{"compound": "tetragonal Al2InSb2As", "space_group": "#119", "method": "GW (G0W0 from PBE)", "calculated minimum direct energy gap [eV]": 1.019}
{"compound": "2H-SnS2", "method": "r2SCAN0", "calculated minimum direct energy gap [eV]": 3.568, "expt.": "smallest direct gap = 2.88 eV (CdI2 type, single crystal, forbidden direct transitions, optical absorption)"}
{"compound": "tetragonal LiKTe", "space_group": "#129", "system": "under 1 GPa", "method": "GW (G0W0 from PBEsol)", "calculated minimum direct energy gap [eV]": 4.001}
{"compound": "antifluorite Rb2Se", "space_group": "#225", "system": "(001) biaxial strain, ε = -1.5%", "method": "HSE06@PBE", "calculated minimum direct energy gap [eV]": 3.004}
{"compound": "cubic SrF2", "space_group": "#225", "system": "(001) biaxial strain, ε = -2.4%", "method": "HSE06@PBE", "calculated minimum direct energy gap [eV]": 9.267}
{"compound": "cubic BiK3", "system": "under 1.5 GPa", "method": "LDA (VWN)", "calculated minimum direct energy gap [eV]": 0.378}
{"compound": "HAlO2", "space_group": "Pmn21", "system": "+3% biaxial strain in the (001) plane, other dimensions held", "method": "PBE+D3(BJ)", "calculated minimum direct energy gap [eV]": 5.089}
{"compound": "rhombohedral ScLiS2", "space_group": "#166", "system": "under 2 GPa", "method": "HSE", "calculated minimum direct energy gap [eV]": 3.660}